Simulation summary

Task: estimate the r²SCAN+rVV10 result for one triplet O2 molecule in amorphous TiSi2O6 (at one cell's lowest site, centred 3.09 Å from the nearest atom of the undisturbed glass, closest contact O to O 3.04 Å, at rest) (remark: a learned potential made the glass; the search can miss sites where the gas takes an electron or reacts).
Answer: highest harmonic frequency of the guest (host atoms fixed) 1630 cm⁻¹, 2nd highest harmonic vibrational wavenumber of the guest in the rigid glass 100 cm⁻¹, ω_harm of the guest (3rd highest mode, fixed host) 90 cm⁻¹, guest harm. vib. freq. (4th highest, glass fixed) 70 cm⁻¹, guest harm. vib. freq. (5th highest, glass fixed) 60 cm⁻¹ and guest harm. vib. freq. (6th highest, glass fixed) 40 cm⁻¹

Task: estimate the r²SCAN+rVV10 result for one NO molecule in amorphous SiO2 with one OH group to six Si (modelled as Si36O75H6) (at one cell's lowest site, centred 3.19 Å from the nearest atom of the undisturbed glass, closest contact N to O 2.99 Å, at rest) (remark: the glass is a bond-switching model; the search can miss sites where the gas takes an electron or reacts).
Answer: highest harmonic frequency of the guest (host atoms fixed) 1990 cm⁻¹, 2nd highest harmonic vibrational wavenumber of the guest in the rigid glass 130 cm⁻¹, ω_harm of the guest (3rd highest mode, fixed host) 70 cm⁻¹, guest harm. vib. freq. (4th highest, glass fixed) 50 cm⁻¹ and guest harm. vib. freq. (5th highest, glass fixed) 50 cm⁻¹

Q: What does r²SCAN+rVV10 give for one Kr atom in amorphous GeSe2 (at one cell's lowest site, centred 3.64 Å from the nearest atom of the undisturbed glass, closest contact Kr to Se 3.75 Å, at rest) (remark: a learned potential made the glass)?
A: The highest harmonic frequency of the guest (host atoms fixed) is 50 cm⁻¹, the 2nd highest harmonic vibrational wavenumber of the guest in the rigid glass is 40 cm⁻¹ and the ω_harm of the guest (3rd highest mode, fixed host) is 30 cm⁻¹.

Q: What does r²SCAN+rVV10 give for one N2 molecule in amorphous Y2O3 network (at one cell's bottleneck, in a ring of 4 Y and 4 O atoms, centred 1.4 Å from the nearest atom of the undisturbed glass, closest contact N to O 2.30 Å, at the transition state) (remark: a learned potential made the glass; bonds of the glass change; one of the path's saddles is unconfirmed, so the barrier may be too low; a lower path may be missing)?
A: The highest harmonic frequency of the guest (host atoms fixed) is 2250 cm⁻¹, the 2nd highest harmonic vibrational wavenumber of the guest in the rigid glass is 410 cm⁻¹, the ω_harm of the guest (3rd highest mode, fixed host) is 380 cm⁻¹, the guest harm. vib. freq. (4th highest, glass fixed) is 260 cm⁻¹ and the guest harm. vib. freq. (5th highest, glass fixed) is 190 cm⁻¹.

Q: What does r²SCAN+rVV10 give for one CO molecule in amorphous GeS2 (at one cell's bottleneck, centred 2.52 Å from the nearest atom of the undisturbed glass, closest contact C to S 2.91 Å, at the transition state) (remark: a learned potential made the glass; one of the path's saddles is unconfirmed, so the barrier may be too low)?
A: The highest harmonic frequency of the guest (host atoms fixed) is 2120 cm⁻¹, the 2nd highest harmonic vibrational wavenumber of the guest in the rigid glass is 220 cm⁻¹, the ω_harm of the guest (3rd highest mode, fixed host) is 160 cm⁻¹, the guest harm. vib. freq. (4th highest, glass fixed) is 140 cm⁻¹ and the guest harm. vib. freq. (5th highest, glass fixed) is 100 cm⁻¹.

Q: What does r²SCAN+rVV10 give for one CH4 molecule in amorphous As2Se3 network (saddle-point configuration at one amorphous cell's bottleneck, nearest atom 1.76 Å from the bottleneck center in the gas-free matrix, minimum penetrant–matrix distance H–As 2.49 Å) (remark: a learned potential made the glass; one of the path's saddles is unconfirmed, so the barrier may be too low; a lower path may be missing)?
A: The guest harm. vib. freq. (13th highest, glass fixed) is 210 cm⁻¹ and the guest harm. vib. freq. (14th highest, glass fixed) is 170 cm⁻¹.

Q: What does r²SCAN+rVV10 give for one He atom in amorphous MgAl2O4 (at one cell's lowest site, centred 2.5 Å from the nearest atom of the undisturbed glass, closest contact He to Mg 2.51 Å, at rest) (remark: a learned potential made the glass)?
A: The highest harmonic frequency of the guest (host atoms fixed) is 300 cm⁻¹, the 2nd highest harmonic vibrational wavenumber of the guest in the rigid glass is 190 cm⁻¹ and the ω_harm of the guest (3rd highest mode, fixed host) is 160 cm⁻¹.

Q: What does r²SCAN+rVV10 give for one triplet O2 molecule in borosilicate glass with an atomic ratio B:Si = 4:15 (modeled as Si30B8O72) (at one cell's bottleneck, in a ring of 7 Si, 3 B and 10 O atoms, centred 2.49 Å from the nearest atom of the undisturbed glass, closest contact O to O 2.65 Å, at the transition state) (remark: the glass is a bond-switching model; the search can miss sites where the gas takes an electron or reacts)?
A: The highest harmonic frequency of the guest (host atoms fixed) is 1620 cm⁻¹, the 2nd highest harmonic vibrational wavenumber of the guest in the rigid glass is 230 cm⁻¹, the ω_harm of the guest (3rd highest mode, fixed host) is 180 cm⁻¹, the guest harm. vib. freq. (4th highest, glass fixed) is 100 cm⁻¹ and the guest harm. vib. freq. (5th highest, glass fixed) is 80 cm⁻¹.

Q: What does r²SCAN+rVV10 give for one triplet O2 molecule in amorphous Ga2O3 (at one cell's lowest site, centred 2.59 Å from the nearest atom of the undisturbed glass, closest contact O to O 2.58 Å, at rest) (remark: a learned potential made the glass; the search can miss sites where the gas takes an electron or reacts)?
A: The highest harmonic frequency of the guest (host atoms fixed) is 1600 cm⁻¹, the 2nd highest harmonic vibrational wavenumber of the guest in the rigid glass is 200 cm⁻¹, the ω_harm of the guest (3rd highest mode, fixed host) is 160 cm⁻¹, the guest harm. vib. freq. (4th highest, glass fixed) is 160 cm⁻¹, the guest harm. vib. freq. (5th highest, glass fixed) is 120 cm⁻¹ and the guest harm. vib. freq. (6th highest, glass fixed) is 80 cm⁻¹.

Q: What does r²SCAN+rVV10 give for one N2 molecule in amorphous InGaZnO4 network (lowest-energy interstitial site of one cell, centre 2.06 Å from the nearest pristine host atom, shortest contact with the host N···Zn 2.29 Å, static configuration) (remark: a learned potential made the glass; bonds of the glass change)?
A: The highest harmonic frequency of the guest (host atoms fixed) is 2390 cm⁻¹, the 2nd highest harmonic vibrational wavenumber of the guest in the rigid glass is 350 cm⁻¹, the ω_harm of the guest (3rd highest mode, fixed host) is 290 cm⁻¹, the guest harm. vib. freq. (4th highest, glass fixed) is 210 cm⁻¹, the guest harm. vib. freq. (5th highest, glass fixed) is 160 cm⁻¹ and the guest harm. vib. freq. (6th highest, glass fixed) is 140 cm⁻¹.

Task: estimate the r²SCAN+rVV10 result for one triplet O2 molecule in amorphous La2Si2O7 network (at rest in the lowest-energy site of one cell, centered 2.67 Å from the nearest atom of the pristine glass, shortest O–O contact 2.65 Å) (remark: a learned potential made the glass; the search can miss sites where the gas takes an electron or reacts).
Answer: highest harmonic frequency of the guest (host atoms fixed) 1600 cm⁻¹, 2nd highest harmonic vibrational wavenumber of the guest in the rigid glass 190 cm⁻¹, ω_harm of the guest (3rd highest mode, fixed host) 180 cm⁻¹, guest harm. vib. freq. (4th highest, glass fixed) 140 cm⁻¹, guest harm. vib. freq. (5th highest, glass fixed) 130 cm⁻¹ and guest harm. vib. freq. (6th highest, glass fixed) 110 cm⁻¹

Task: estimate the r²SCAN+rVV10 result for one Ne atom in amorphous Ta2O5 network (at one cell's bottleneck, in a ring of 5 Ta and 5 O atoms, centred 1.82 Å from the nearest atom of the undisturbed glass, closest contact Ne to O 2.48 Å, at the transition state) (remark: a learned potential made the glass; the top is approximate, as no saddle converged).
Answer: highest harmonic frequency of the guest (host atoms fixed) 240 cm⁻¹ and 2nd highest harmonic vibrational wavenumber of the guest in the rigid glass 220 cm⁻¹

Q: What does r²SCAN+rVV10 give for one H2O molecule in amorphous GeO2 network (lowest-energy interstitial site of one cell, centre 2.51 Å from the nearest pristine host atom, shortest contact with the host H···O 1.62 Å, static configuration) (remark: a learned potential made the glass)?
A: The guest harm. vib. freq. (7th highest, glass fixed) is 390 cm⁻¹, the guest harm. vib. freq. (8th highest, glass fixed) is 240 cm⁻¹ and the guest harm. vib. freq. (9th highest, glass fixed) is 120 cm⁻¹.

Q: What does r²SCAN+rVV10 give for one triplet O2 molecule in amorphous Al2O3 network (lowest-energy interstitial site of one cell, centre 2.36 Å from the nearest pristine host atom, shortest contact with the host O···Al 2.37 Å, static configuration) (remark: a learned potential made the glass; the search can miss sites where the gas takes an electron or reacts)?
A: The highest harmonic frequency of the guest (host atoms fixed) is 1570 cm⁻¹, the 2nd highest harmonic vibrational wavenumber of the guest in the rigid glass is 280 cm⁻¹, the ω_harm of the guest (3rd highest mode, fixed host) is 200 cm⁻¹, the guest harm. vib. freq. (4th highest, glass fixed) is 180 cm⁻¹, the guest harm. vib. freq. (5th highest, glass fixed) is 150 cm⁻¹ and the guest harm. vib. freq. (6th highest, glass fixed) is 110 cm⁻¹.

Task: estimate the r²SCAN+rVV10 result for one Ar atom in amorphous CaMgSi2O6 network (at one cell's bottleneck, in a ring of 2 Ca, 3 Si and 5 O atoms, centred 1.09 Å from the nearest atom of the undisturbed glass, closest contact Ar to O 2.67 Å, at the transition state) (remark: a learned potential made the glass; bonds of the glass change; a lower path may be missing).
Answer: highest harmonic frequency of the guest (host atoms fixed) 240 cm⁻¹ and 2nd highest harmonic vibrational wavenumber of the guest in the rigid glass 210 cm⁻¹